Calculated properties

Al-doped rutile TiO₂ with 2 Al replacing Ti and 1 O vacancy per 16 formula units, (101) film, biaxial strain ε = -2%, minimum-energy configuration among those sampled, P1 by LDA (remark: not checked against measurements; the rutile cell can't hold a distortion that may lower it; for one orientation of the dopants) -> calculated bandgap 1.94 eV
layered hexagonal Al₀.₆₇Sc₀.₃₃N alloyed with La (8.33% of the cation sublattice), flat layers imposed, fully relaxed, single Al₂₈Sc₁₆La₄N₄₈ SQS by HSE06 on r²SCAN+rVV10 geometries (remark: this method missed its lab check) -> calculated bandgap (counting any defect levels) 2.26 eV
the 180° domain wall on (010) in polar orthorhombic (Pca21) ZrO2, with the tetragonal pattern reversed and the polar layers shifted by half a cell, strained across the polar axis by +3% along a and 0% along b by HSE06 on r²SCAN+rVV10 geometries (remark: not checked against measurements) -> calculated bandgap (of a single domain, on the supercell's k-mesh) 5.48 eV, calculated bandgap (with the walls, on the supercell's k-mesh) 5.29 eV, valence band maximum relative to that of a single domain 0.09 eV, conduction band minimum relative to that of a single domain -0.11 eV
orthorhombic (oIII, Pca2_1) Hf₀.₅Zr₀.₅O₂ with 1.56% of its oxygen sites left vacant without charge compensation, stress-free, one Hf₁₆Zr₁₆O₆₃ SQS, homogeneous ferroelectric reversal, oxygen shifting across the cation planes via the Pbcm phase by HSE06 on r²SCAN+rVV10 geometries -> calculated bandgap (at the transition state) 2.76 eV
P42/nmc-phase ZrO₂ whose cation sites are 6.25% Gd and whose O sites are 1.56% vacant, the vacancies compensating the dopant, lattice-matched to the polar phase's (111) plane under -3% biaxial strain, own minimum-energy orientation, cation disorder from a single Zr₃₀Gd₂O₆₃ SQS by HSE06 on r²SCAN+rVV10 geometries (remark: not checked against measurements; the tetragonal cell is distorted, and is tetragonal only on average; 4f levels left out) -> calculated bandgap (counting any defect levels) 5.60 eV
vacancy-compensated Al-doped Pca2₁ Hf₀.₅Zr₀.₅O₂, Al on 6.25% of cation sites and vacancies on 1.56% of O sites, lattice-matched to the polar phase's (111) plane under -1% biaxial strain, own minimum-energy orientation, cation disorder from a single Hf₁₅Zr₁₅Al₂O₆₃ SQS by LDA (remark: not checked against measurements) -> calculated bandgap (counting any defect levels) 3.67 eV
vacancy-compensated Al-doped Pca2₁ ZrO₂, Al on 12.5% of cation sites and vacancies on 3.12% of O sites, fully relaxed, single Zr₂₈Al₄O₆₂ SQS by HSE06 on r²SCAN+rVV10 geometries (remark: not checked against measurements; the polar phase is strongly distorted) -> calculated bandgap (counting any defect levels) 5.37 eV
vacancy-compensated Gd-doped Pca2₁ Hf₀.₅Zr₀.₅O₂, Gd on 12.5% of cation sites and vacancies on 3.12% of O sites, (001) film, 0% biaxial strain, one Hf₁₄Zr₁₄Gd₄O₆₂ SQS by PBEsol (remark: not checked against measurements; 4f levels left out) -> calculated bandgap (counting any defect levels) 3.74 eV
perovskite (SrTiO₃)_8 containing 7 substitutional Ba at Sr positions, SQS, no configurational averaging, zero stress, space group: R3m by r²SCAN+rVV10 (remark: not checked against measurements) -> calculated bandgap 2.69 eV
polar orthorhombic ZrO₂ with both Ge substitution (3.12% of cation sites) and uncompensated O-site vacancies (3.12% of O sites), stress-free, one SQS (Zr₃₁GeO₆₂), homogeneous switching, polar layers become spacers and spacers become polar by HSE06 on r²SCAN+rVV10 geometries -> calculated bandgap (at the transition state) 2.33 eV
tetragonal (P42/nmc) ZrO2 with Y on 12.5% of the cation sites and compensating vacancies on 3.12% of the O sites, clamped to the polar phase's (111) plane at 0% biaxial strain, in its own lowest orientation, one quasi-random Zr28Y4O62 cell by r²SCAN+rVV10 (remark: not checked against measurements; the tetragonal cell is distorted, and is tetragonal only on average) -> calculated bandgap (counting any defect levels) 4.36 eV
Ti-doped polar orthorhombic Hf₀.₅Zr₀.₅O₂ (Pca2₁) with Ti on 6.25% of cation sites, (111) film with ε_xx = ε_yy = +1% in the film plane, one Hf₁₅Zr₁₅Ti₂O₆₄ SQS supercell, homogeneous reversal, former spacer layers carrying the polarization afterwards and former polar layers acting as spacers by HSE06 on r²SCAN+rVV10 geometries (remark: another path to the same state is lower) -> calculated bandgap (at the transition state) 5.13 eV
vacancy-compensated Sr-doped Pca2₁ HfO₂, Sr on 6.25% of cation sites and vacancies on 3.12% of O sites, fully relaxed, single Hf₃₀Sr₂O₆₂ SQS by PBEsol (remark: not checked against measurements) -> calculated bandgap (counting any defect levels) 3.60 eV
monoclinic (P21/c) Hf0.5Zr0.5O2 with Y on 6.25% of the cation sites, Ti on 3.12% of the cation sites and compensating vacancies on 1.56% of the O sites, stress-free, one quasi-random Zr15Hf14Y2TiO63 cell by HSE06 on r²SCAN+rVV10 geometries (remark: not checked against measurements) -> calculated bandgap (counting any defect levels) 4.34 eV
anatase TiO2 with 2 La for Ti and 1 O vacancy in 24 formula units, lowest arrangement found, stress-free, space group Pmm2 by PBEsol (remark: not checked against measurements; the anatase cell is partly reconstructed) -> calculated bandgap 1.82 eV
cell of 16 MgO formula units in the NaCl structure with 1 Be substituting for Mg, coherent (001) epilayer on NbN substrate, SG Cm by HSE06 on r²SCAN+rVV10 geometries (remark: not checked against measurements) -> calculated bandgap 5.74 eV
tetragonal (P42/nmc) Hf0.5Zr0.5O2 with Ce on 6.25% of the cation sites, clamped to the polar phase's (001) plane at -3% biaxial strain, in its own lowest orientation, one quasi-random Hf15Zr15Ce2O64 cell by HSE06 on r²SCAN+rVV10 geometries (remark: not checked against measurements) -> calculated bandgap (counting any defect levels) 4.31 eV
cell of 16 MgO formula units in the NaCl structure with 1 Be substituting for Mg, (111) thin film, +1% in-plane biaxial strain, Cm symmetry by DD-PBE0 on r²SCAN+rVV10 geometries (remark: not checked against measurements) -> calculated bandgap 7.68 eV
Sr:ZrO₂ in the antipolar Pbca phase, 3.12 cation% Sr, with compensating V_O on 1.56% of O sites, lattice-matched to the polar phase's (111) plane under -2% biaxial strain, own minimum-energy orientation, cation disorder from a single Zr₃₁SrO₆₃ SQS by HSE06 on r²SCAN+rVV10 geometries (remark: not checked against measurements) -> calculated bandgap (counting any defect levels) 5.42 eV
tetragonal (P42/nmc) ZrO2 with Y on 12.5% of the cation sites and Mo on 6.25% of the cation sites, stress-free, one quasi-random Zr26Y4Mo2O64 cell by r2SCAN (remark: not checked against measurements) -> calculated bandgap (counting any defect levels) 2.67 eV
rock salt GaN with Mg on 4.17% of the cation sites and Nb on 2.08% of the cation sites, stress-free, one quasi-random Ga45Mg2NbN48 cell by HSE06 on r²SCAN+rVV10 geometries (remark: this method missed its lab check) -> calculated bandgap (counting any defect levels) 1.94 eV
HfO₂, tetragonal, S.G. P42/nmc, film constrained in plane to the (101) net of the polar phase, biaxially strained by -1%, in its own energetically favored orientation by r2SCAN (remark: not checked against measurements) -> calculated bandgap 5.25 eV
zinc blende AlN with Ca on 16.7% of the cation sites and Ti on 16.7% of the cation sites, stress-free, one quasi-random Al32Ca8Ti8N48 cell by r²SCAN+rVV10 (remark: the same calculation in HSE06 missed its lab check) -> calculated bandgap (counting any defect levels) 1.76 eV
orthorhombic (oIII, Pca2_1) HfO₂ with 3.12% of its oxygen sites left vacant without charge compensation, (001) film under +2% biaxial epitaxial strain, Hf₃₂O₆₂ cell by r2SCAN (remark: not checked against measurements) -> calculated bandgap (counting any defect levels) 1.52 eV